Calculated properties

dicobalt hexacarbonyl tert-butylacetylene adsorbed on α-cristobalite SiO2(101) with 4.9 Si-CH3 per nm², molecular adsorption, coverage 0.61 nm⁻²
functional: r²SCAN+rVV10
remark: not checked against measurements
ΔE$_{ads}$ (negative means binding): -0.57 eV

SiMe3(NMe2) adsorbed on hydroxylated monoclinic HfO2(-111), with 2.3 terminal OH and 2.3 bridging OH per nm², molecular adsorption, coverage 0.76 nm⁻²
functional: rev-vdW-DF2//r²SCAN+rVV10
remark: not checked against measurements
ΔE$_{ads}$ (negative means binding): -0.98 eV

CN adsorbed on bare Cu(111), coverage 1.14 per nm², intact
functional: r²SCAN+rVV10
remark: this method missed its lab check
ΔE$_{ads}$ (negative means binding): -3.98 eV

CO on the Si(100)-(2×1):F surface, one F on every dimer atom, molecular adsorption, coverage 0.85 nm⁻²
functional: r²SCAN+rVV10
remark: not checked against measurements; at best metastable, as a reacted form is lower in r2SCAN+rVV10
ΔE$_{ads}$ (negative means binding): -0.26 eV

CH3CH2CH3 adsorbed on Si-terminated HfSi(210) (axes b < c < a)
functional: rev-vdW-DF2
remark: this method missed its lab check
binding energy to the surface (negative if bound): -0.50 eV
formation energy referenced to gas-phase CH$_{4}$ and H$_{2}$: 0.84 eV

phenol adsorbed on bare Ru(0001), molecular adsorption, coverage 0.99 nm⁻²
functional: r²SCAN+rVV10
remark: this method missed its lab check
ΔE$_{ads}$ (negative means binding): -2.92 eV

MoOBr$_{4}$ on the Si-terminated (110) surface of Mo$_{3}$Si
functional: optB88-vdW//rev-vdW-DF2
remark: the same calculation in rev-vdW-DF2 missed its lab check
binding energy to the surface (negative if bound): -3.80 eV
ΔE$_{form}$ (ref. Mo(s), HBr(g), H$_{2}$O(g), H$_{2}$(g)): -5.21 eV

HCHO on the silicon-terminated (021) surface of C49-phase TiSi$_{2}$ (lattice parameters a < c < b)
functional: rev-vdW-DF2
remark: this method missed its lab check; the surface itself rearranges
binding energy to the surface (negative if bound): -1.91 eV
formation energy relative to CH$_{4}$(g), H$_{2}$O(g) and H$_{2}$(g): 0.43 eV